{"compound": "NdOs2Al2B", "space_group": "P4/mmm", "method": "PET-OMat-S (machine-learned potential)", "ΔH_f [eV/atom]": -0.5}
{"compound": "Mg4Pb2Se5S", "space_group": "C2/m", "method": "PBEsol", "ΔH_f [eV/atom]": -1.0}
{"compound": "MgZnCdHgSe4", "space_group": "I-4", "method": "PET-OMat-S (machine-learned potential)", "ΔH_f [eV/atom]": -0.7}
{"compound": "ZrTaSi", "space_group": "P4/nmm", "method": "optB88-vdW", "ΔH_f [eV/atom]": -0.7}
{"compound": "CsRb2TaTe4", "space_group": "I-42m", "method": "PBEsol", "ΔH_f [eV/atom]": -0.7}
{"compound": "Hf3Ni2Ga", "space_group": "P4/mmm", "method": "PBEsol", "ΔH_f [eV/atom]": -0.4}
{"compound": "MgIrP", "space_group": "P-6m2", "method": "RPA@r²SCAN", "ΔH_f [eV/atom]": -0.5}
{"compound": "Rh2CuV", "space_group": "Fm-3m", "method": "r²SCAN-L", "ΔH_f [eV/atom]": -0.3}
{"compound": "potassium dichloroiodate", "space_group": "P6_3/mmc", "method": "r²SCAN+SOC", "ΔH_f [eV/atom]": -1.3}
{"compound": "potassium sodium niobate", "space_group": "Pm", "method": "PBEsol", "ΔH_f [eV/atom]": -2.6}
{"compound": "ZrCd2", "space_group": "Fddd", "method": "HSE06", "ΔH_f [eV/atom]": 0.1}
{"compound": "Mg6La4CuAg", "space_group": "Fmm2", "method": "r²SCAN", "ΔH_f [eV/atom]": -0.1}
{"compound": "Sc3Hf2ZrP6", "space_group": "C2/m", "method": "r²SCAN", "ΔH_f [eV/atom]": -1.6}
{"compound": "NaAgSe", "space_group": "F-43m", "method": "HSE06", "ΔH_f [eV/atom]": -0.7}
{"compound": "Au3BiSe4", "space_group": "I-42m", "method": "optB88-vdW", "remark": "doubtful: it includes the strain energy of another functional's geometry", "ΔH_f [eV/atom]": 0.1}
{"compound": "Ga7P2As4Sb", "space_group": "R3m", "method": "MACE-MPA-0 (machine-learned potential)", "ΔH_f [eV/atom]": -0.3}